Compound  Space group  System  observed  Method  Remark  E_vac − E_VBM [eV]
HgZnS2  Pmc21  (010) surface, ending in HgS over Zn, from the bulk band edges  -  HSE  -  6.31
YAl7N8  Cm  (021) surface, ending in YAl3N4 over N, from the bulk band edges  -  HSE  -  4.77
Cu₂O (cuprous oxide)  I4₁/amd  (101) surface plane, Cu-terminated, with Cu and O beneath, from the bulk band edges  Cu2O (Pn-3m): ionisation energy = 5.15 eV (photoemission threshold)  r²SCAN  -  4.94
NiScON(110) surface  P4/mmm  NiScON-terminated, with NiScON beneath, from the bulk band edges  -  HSE  -  4.23
K₂(OH)Br(100) surface  P2₁/m  O-terminated, with 2 K beneath, from the bulk band edges  -  HSE  -  5.65
Ba₂VS₄(101̄) surface  P2₁/m  Ba-terminated, with S beneath, from the bulk band edges  -  HSE  -  3.88
Nd₃Au₃Bi₄(100) surface  I4̄3d  NdAu-terminated, with 2 Bi beneath, from the bulk band edges  -  r2SCAN+rVV10  4f levels left out  4.30
patronite vanadium tetrasulfide(111̄) surface  -  terminated by 2 S, with S beneath, from the bulk band edges  -  HSE  -  5.98
C₂₆H₂₀N₄O₁₈Tb₂(11̄0) surface  P1̄  terminated by H (out of C₂H₂O), with H, O (out of CO), H (out of CH), H (out of HO), O (out of HO), C (out of CH), C (out of CO), O, C₂HO (out of C₂H₂O) and C beneath, from the bulk band edges  -  r2SCAN+rVV10  4f levels left out  6.84
Cs₂PtCl₄ (cesium tetrachloroplatinate)  P4/mmm  (111) surface plane, Cl-terminated, with Cs₂PtCl₂ beneath, from the bulk band edges  -  HSE  -  6.59
La₃AgSnS₇(112̄0) surface  P6₃  La-terminated, with S beneath, from the bulk band edges  -  r²SCAN  -  4.52
Ba₃(BO₃)P(101̄0) surface  P6₃/mmc  terminated by 2 O, with Ba₂B beneath, from the bulk band edges  -  HSE  -  2.60
SrIr₂O₆(0001) surface  P3̄1m  terminated by a half layer of Sr, with 3 O beneath, from the bulk band edges  -  r²SCAN  -  3.07
NaCdVO₄(010) surface  Cmcm  terminated by 2 O, with Na beneath, from the bulk band edges  -  r²SCAN  -  7.46
monoclinic copper niobate(011) surface  -  O-terminated, with O, Nb, O, NbO, 2 O, O and Nb beneath, from the bulk band edges  -  HSE  -  9.60
Li₄PbO₄ (lithium orthoplumbate)  Cmcm  (111) surface plane, O-terminated, with 3 Li beneath, from the bulk band edges  -  r²SCAN  -  6.21
Cd₇ZnTe₈(100) surface  F4̄3m  terminated by a half layer of Cd, with 4 Te beneath, from the bulk band edges  -  r2SCAN+rVV10  -  5.27
K₂NaFeO₃(101) surface  Cmme  KFe-terminated, with 2 O beneath, from the bulk band edges  -  r2SCAN+U  -  3.58
TiSn₂O₆(101) surface  P4₂/mnm  O-terminated, with Ti beneath, from the bulk band edges  -  r²SCAN  -  7.79
Y₂ScN₃(101) surface  Immm  YN-terminated, with ScN beneath, from the bulk band edges  -  HSE  -  3.61
CuCdVO₄(111) surface  Cmcm  terminated by a half layer of Cd, with O beneath, from the bulk band edges  -  HSE  -  5.72
Sr₂MgRhO₆(110) surface  I4/m  Sr₂O₂-terminated, with O beneath, from the bulk band edges  -  HSE  -  5.22
Nb₂O₅ (niobium pentoxide)  P1  (001) surface plane, terminated by 3 O, with O, 3 O and 4 Nb beneath, from the bulk band edges  Nb2O5 (phase not stated): ionisation energy = 7.79 eV  r²SCAN  -  6.49
SrZnPdF₆(0001) surface  P312  terminated by a half layer of ZnPd, with 3 F beneath, from the bulk band edges  -  HSE  -  7.95
Cu₃VTe₃Se(101̄1) surface  R3m  terminated by a half layer of Cu, with Te beneath, from the bulk band edges  -  r²SCAN  -  4.35
AgHg₂AlS₄(101) surface  I4̄2m  terminated by a half layer of Ag, with S beneath, from the bulk band edges  -  r²SCAN  -  6.10
alpha-As2Te3  C2/m  (100) surface, ending in Te over As, from the bulk band edges  -  r2SCAN+rVV10  -  4.83
TeF₄ (tellurium tetrafluoride)  P2₁2₁2₁  (102) surface plane, terminated by a half layer of F, with F (out of Te₂F₃), Te (out of Te₂F₃), F, a half layer of F and F beneath, from the bulk band edges  -  HSE  -  9.47
SrMoF₆(0001) surface  R3̄  terminated by 3 F, with Mo beneath, from the bulk band edges  -  HSE  -  7.87
Na4Fe2O5  P21/c  (10-2) surface, ending in O over Na, from the bulk band edges  -  r2SCAN+U  -  4.94
Zr₃Pd₄Bi₂Sb₂(101) surface  I4̄2m  terminated by a half layer of Bi, with Pd beneath, from the bulk band edges  -  HSE  -  4.39
Ba₂TeSe(101̄1) surface  R3̄m  terminated by a half layer of Te, with Ba beneath, from the bulk band edges  -  HSE  -  5.31